First-principles data

crystal & system & functional & lowest charge from Hirshfeld population analysis on any N site without bonds to H [e] & most positive Hirshfeld partial charge on any nitrogen atom not bound to hydrogen [e] & total Hirshfeld charge of the NH moiety [e] & lowest Hirshfeld spin population on one N atom that bears no H & highest Hirshfeld spin population on one N atom that bears no H & Hirshfeld spin population on the NH group \\
\hline
gaseous HN3⁺ & doublet, cation of: hydrazoic acid & ωB97X-D3(BJ) & 0.28 & 0.29 & 0.43 & -0.02 & 0.31 & 0.71 \\